DFT (LDA) run on Hf₃S₃SeTe₂ (space group P31m) (remark: doubtful: it includes the strain energy of another functional's geometry) finished: formation energy = -1.32 eV per atom